First-principles data

1. hexagonal YAlO3 (space group P63/mmc): DFT-PBEsol (remark: without LO-TO splitting) ω_max(Γ) 849 cm-1
2. θ-TaN (space group P-6m2), +1.2% biaxial strain in the (0001) plane: MACE-MPA-0 (machine-learned potential) (remark: without LO-TO splitting) ω_max(Γ) 422 cm-1
3. MgBeO2 (space group P3m1), +1% uniaxial strain along [1-100]: DFT-PBEsol V/N 9.5 Å3/atom
4. TiSiO4 (space group F-43m), +2.4% shear strain between [110] and [001]: DFT-PBE (remark: doubtful) average electron effective mass 3.83 m_e